Simulation summary

* ScB3O6 (No. 72), temperature: 300: HSE largest principal value of the lattice thermal conductivity tensor at 300 K (HSE06, phonon BTE) 9.38 W m-1 K-1, direction-averaged LTC in the isotopically pure limit at 300 K (phonon BTE at the HSE06 level) 6.60 W m-1 K-1, four-phonon scattering fraction for heat-carrying phonons at 300 K (BTE, HSE06) 9.3 %, phonon MFP at 50% of cumulative κ_L at 300 K from the HSE06 Boltzmann transport equation 12.1 nm, κ_L along a at 300 K (HSE06, BTE) 4.89 W m-1 K-1, lattice thermal conductivity κ_b at 300 K from HSE06 BTE calculations 5.05 W m-1 K-1
* Sc3GaO6 (No. 148), temperature: 300: HSE largest principal value of the lattice thermal conductivity tensor at 300 K (HSE06, phonon BTE) 12.65 W m-1 K-1, direction-averaged LTC in the isotopically pure limit at 300 K (phonon BTE at the HSE06 level) 12.36 W m-1 K-1, four-phonon scattering fraction for heat-carrying phonons at 300 K (BTE, HSE06) 2.6 %, phonon MFP at 50% of cumulative κ_L at 300 K from the HSE06 Boltzmann transport equation 61.0 nm, κ_L along a at 300 K (HSE06, BTE) 12.65 W m-1 K-1, lattice thermal conductivity κ_b at 300 K from HSE06 BTE calculations 12.65 W m-1 K-1
* CaO (calcium oxide): HSE largest principal value of the lattice thermal conductivity tensor at 300 K (HSE06, phonon BTE) 25.48 W m-1 K-1
* GeSi2O6 (No. 5), temperature: 300: HSE largest principal value of the lattice thermal conductivity tensor at 300 K (HSE06, phonon BTE) 7.07 W m-1 K-1, direction-averaged LTC in the isotopically pure limit at 300 K (phonon BTE at the HSE06 level) 5.25 W m-1 K-1, four-phonon scattering fraction for heat-carrying phonons at 300 K (BTE, HSE06) 30.9 %, phonon MFP at 50% of cumulative κ_L at 300 K from the HSE06 Boltzmann transport equation 13.7 nm, κ_L along a at 300 K (HSE06, BTE) 3.93 W m-1 K-1, lattice thermal conductivity κ_b at 300 K from HSE06 BTE calculations 4.67 W m-1 K-1
* MgCd2O3 (No. 36), temperature: 300: HSE largest principal value of the lattice thermal conductivity tensor at 300 K (HSE06, phonon BTE) 13.22 W m-1 K-1, direction-averaged LTC in the isotopically pure limit at 300 K (phonon BTE at the HSE06 level) 11.41 W m-1 K-1, four-phonon scattering fraction for heat-carrying phonons at 300 K (BTE, HSE06) 7.7 %, phonon MFP at 50% of cumulative κ_L at 300 K from the HSE06 Boltzmann transport equation 110.9 nm, κ_L along a at 300 K (HSE06, BTE) 9.08 W m-1 K-1, lattice thermal conductivity κ_b at 300 K from HSE06 BTE calculations 10.91 W m-1 K-1
* geikielite (MgTiO3) (R-3): HSE largest principal value of the lattice thermal conductivity tensor at 300 K (HSE06, phonon BTE) 11.46 W m-1 K-1
* Ag2InGaS4 (No. 82), temperature: 300: HSE largest principal value of the lattice thermal conductivity tensor at 300 K (HSE06, phonon BTE) 1.39 W m-1 K-1, direction-averaged LTC in the isotopically pure limit at 300 K (phonon BTE at the HSE06 level) 1.36 W m-1 K-1, four-phonon scattering fraction for heat-carrying phonons at 300 K (BTE, HSE06) 29.7 %, phonon MFP at 50% of cumulative κ_L at 300 K from the HSE06 Boltzmann transport equation 48.5 nm, κ_L along a at 300 K (HSE06, BTE) 1.39 W m-1 K-1, lattice thermal conductivity κ_b at 300 K from HSE06 BTE calculations 1.39 W m-1 K-1
* La4AuTe3 (Pm-3m), temperature: 300: HSE (remark: without scattering by electrons; metallic, and in good metals electrons carry most of the heat; the lattice part leaves out scattering by electrons, so may be too high) largest principal value of the lattice thermal conductivity tensor at 300 K (HSE06, phonon BTE) 7.89 W m-1 K-1, direction-averaged LTC in the isotopically pure limit at 300 K (phonon BTE at the HSE06 level) 8.00 W m-1 K-1, κ_L along a at 300 K (HSE06, BTE) 7.89 W m-1 K-1, lattice thermal conductivity κ_b at 300 K from HSE06 BTE calculations 7.89 W m-1 K-1, κ_L along c at 300 K (HSE06, phonon BTE) 7.89 W m-1 K-1
* BaSb2O6 (barium antimonate) (No. 162): HSE largest principal value of the lattice thermal conductivity tensor at 300 K (HSE06, phonon BTE) 10.87 W m-1 K-1
* AgZnGaTe3 (No. 8): HSE largest principal value of the lattice thermal conductivity tensor at 300 K (HSE06, phonon BTE) 3.65 W m-1 K-1
* WTe3O12 (No. 2), temperature: 300: HSE largest principal value of the lattice thermal conductivity tensor at 300 K (HSE06, phonon BTE) 34.87 W m-1 K-1, direction-averaged LTC in the isotopically pure limit at 300 K (phonon BTE at the HSE06 level) 30.53 W m-1 K-1, four-phonon scattering fraction for heat-carrying phonons at 300 K (BTE, HSE06) 3.0 %, phonon MFP at 50% of cumulative κ_L at 300 K from the HSE06 Boltzmann transport equation 57.6 nm, κ_L along a at 300 K (HSE06, BTE) 28.81 W m-1 K-1, lattice thermal conductivity κ_b at 300 K from HSE06 BTE calculations 33.48 W m-1 K-1
* ZnAl2GeN4 (No. 121), temperature: 300: HSE largest principal value of the lattice thermal conductivity tensor at 300 K (HSE06, phonon BTE) 83.46 W m-1 K-1, direction-averaged LTC in the isotopically pure limit at 300 K (phonon BTE at the HSE06 level) 88.83 W m-1 K-1, four-phonon scattering fraction for heat-carrying phonons at 300 K (BTE, HSE06) 2.5 %, phonon MFP at 50% of cumulative κ_L at 300 K from the HSE06 Boltzmann transport equation 331.8 nm, κ_L along a at 300 K (HSE06, BTE) 83.46 W m-1 K-1, lattice thermal conductivity κ_b at 300 K from HSE06 BTE calculations 83.46 W m-1 K-1
* Cu2O (Pn-3m): HSE largest principal value of the lattice thermal conductivity tensor at 300 K (HSE06, phonon BTE) 8.02 W m-1 K-1
* chalcopyrite zinc tin phosphide: HSE largest principal value of the lattice thermal conductivity tensor at 300 K (HSE06, phonon BTE) 39.02 W m-1 K-1
* ScVO3 (No. 62), temperature: 300: HSE (remark: without scattering by spins) largest principal value of the lattice thermal conductivity tensor at 300 K (HSE06, phonon BTE) 5.11 W m-1 K-1, direction-averaged LTC in the isotopically pure limit at 300 K (phonon BTE at the HSE06 level) 4.51 W m-1 K-1, κ_L along a at 300 K (HSE06, BTE) 5.11 W m-1 K-1, lattice thermal conductivity κ_b at 300 K from HSE06 BTE calculations 4.12 W m-1 K-1, κ_L along c at 300 K (HSE06, phonon BTE) 4.27 W m-1 K-1
* CuAu-ordered InAlAs2 (No. 115): HSE largest principal value of the lattice thermal conductivity tensor at 300 K (HSE06, phonon BTE) 28.59 W m-1 K-1
* orthorhombic CaTiO3 (Pnma), temperature: 300: HSE largest principal value of the lattice thermal conductivity tensor at 300 K (HSE06, phonon BTE) 3.20 W m-1 K-1, direction-averaged LTC in the isotopically pure limit at 300 K (phonon BTE at the HSE06 level) 3.03 W m-1 K-1, four-phonon scattering fraction for heat-carrying phonons at 300 K (BTE, HSE06) 21.2 %, phonon MFP at 50% of cumulative κ_L at 300 K from the HSE06 Boltzmann transport equation 1.2 nm, κ_L along a at 300 K (HSE06, BTE) 3.20 W m-1 K-1, lattice thermal conductivity κ_b at 300 K from HSE06 BTE calculations 2.89 W m-1 K-1 [experiment: thermal conductivity = 0.0439 W/(cm K) (335.2 K)]
* Ga4GeSb2Te (No. 121), temperature: 300: HSE largest principal value of the lattice thermal conductivity tensor at 300 K (HSE06, phonon BTE) 13.49 W m-1 K-1, direction-averaged LTC in the isotopically pure limit at 300 K (phonon BTE at the HSE06 level) 13.30 W m-1 K-1, four-phonon scattering fraction for heat-carrying phonons at 300 K (BTE, HSE06) 10.2 %, phonon MFP at 50% of cumulative κ_L at 300 K from the HSE06 Boltzmann transport equation 128.7 nm, κ_L along a at 300 K (HSE06, BTE) 13.49 W m-1 K-1, lattice thermal conductivity κ_b at 300 K from HSE06 BTE calculations 13.49 W m-1 K-1
* SiSeS (P21/c), temperature: 300: HSE06+D3 largest principal value of the lattice thermal conductivity tensor at 300 K (HSE06, phonon BTE) 6.30 W m-1 K-1, direction-averaged LTC in the isotopically pure limit at 300 K (phonon BTE at the HSE06 level) 3.60 W m-1 K-1, four-phonon scattering fraction for heat-carrying phonons at 300 K (BTE, HSE06) 13.4 %, phonon MFP at 50% of cumulative κ_L at 300 K from the HSE06 Boltzmann transport equation 22.1 nm, κ_L along a at 300 K (HSE06, BTE) 1.43 W m-1 K-1, lattice thermal conductivity κ_b at 300 K from HSE06 BTE calculations 3.17 W m-1 K-1
* Mg3FeO4 (No. 12), temperature: 300: HSE (remark: without scattering by spins) largest principal value of the lattice thermal conductivity tensor at 300 K (HSE06, phonon BTE) 21.19 W m-1 K-1, direction-averaged LTC in the isotopically pure limit at 300 K (phonon BTE at the HSE06 level) 18.81 W m-1 K-1, κ_L along a at 300 K (HSE06, BTE) 18.85 W m-1 K-1, lattice thermal conductivity κ_b at 300 K from HSE06 BTE calculations 15.58 W m-1 K-1, κ_L along c at 300 K (HSE06, phonon BTE) 20.03 W m-1 K-1
* Ca2SnO4 (calcium orthostannate) (No. 55): HSE largest principal value of the lattice thermal conductivity tensor at 300 K (HSE06, phonon BTE) 15.93 W m-1 K-1
* CuCo4InSe8 (No. 216): HSE largest principal value of the lattice thermal conductivity tensor at 300 K (HSE06, phonon BTE) 9.60 W m-1 K-1
* MgZnS2 (P-4m2): HSE largest principal value of the lattice thermal conductivity tensor at 300 K (HSE06, phonon BTE) 18.71 W m-1 K-1
* CaSnGeO5 (No. 15): HSE largest principal value of the lattice thermal conductivity tensor at 300 K (HSE06, phonon BTE) 2.56 W m-1 K-1